Calculated properties

[r2SCAN+rVV10] Sb monomer at an A step (square microfacet) on Pt(111) (remark: the slab's magnetism may be an artefact): energy at the lower step edge relative to the terrace = -0.769 eV
[RPBE] a single Ni adatom at an A step (with a square microfacet) of Os(0001): energy at the lower step edge relative to the terrace = -0.931 eV
[DFT (PBEsol)] single Sb atom adsorbed at the B step edge (triangular microfacet) of Al(111): energy at the lower step edge relative to the terrace = -0.378 eV
[DFT (PBEsol)] single Ag atom adsorbed at the B step edge (triangular microfacet) of Rh(111): energy at the lower step edge relative to the terrace = -0.584 eV
[r2SCAN+rVV10] Cu monomer at an A step (square microfacet) on Hf(0001) (remark: the slab's magnetism may be an artefact): energy at the lower step edge relative to the terrace = -0.593 eV
[r2SCAN+rVV10] Sb monomer at a close-packed step on Nb(110) (remark: the program warned about an electronic state; the slab's magnetism may be an artefact): energy at the lower step edge relative to the terrace = -0.937 eV
[RPBE] Zr monomer at a close-packed step on Ir(100): energy at the lower step edge relative to the terrace = -0.363 eV